First-principles data

compound  symmetry  case  functional  lowest ω_opt(Γ) (< 0 if imaginary) [cm-1]
ilmenite-type ZnSiO3  R-3  -2.25% uniaxial strain along [1-100]  PBEsol  141.9